elemental silicon (Si) in Fd3̄m, perfect 60° dislocation with an interstitial As at its core,, Burgers vector 1/2⟨110⟩, line along ⟨110⟩, glide plane (111), core structure: glide set, with a 5/7 ring and its core atoms paired along the line, one defect per 15.4 Å of line by DFT-r2SCAN (remark: not checked against measurements) -> charge transition level ε(+3/0) in the bulk, relative to the VBM 0.16 eV, charge transition level ε(0/-1) in the bulk, relative to the VBM 0.51 eV
carborundum (SiC) in F4̄3m, Fe substituting for Si at the Si-core Lomer edge dislocation, Burgers vector 1/2⟨110⟩, line along ⟨110⟩, glide plane (001), core structure: 5/7 ring, one defect per 12.3 Å of line by HSE06 on r2SCAN geometries (remark: not checked against measurements; the crystal between the cell's cores is strongly sheared) -> charge transition level ε(0/-1) in the bulk, relative to the VBM 0.97 eV
aluminium nitride (AlN) in P6₃mc, V replacing Al at a mixed edge–screw threading dislocation with an a+c Burgers vector, b = (1/3)⟨11-23⟩, u = [0001], gliding on (11̄00), lowest-energy core of those found, linear defect density 1/(10.0 Å) by HSE06 on r2SCAN geometries (remark: not checked against measurements) -> charge transition level ε(+1/0) in the bulk, relative to the VBM 2.29 eV, charge transition level ε(0/-1) in the bulk, relative to the VBM 4.67 eV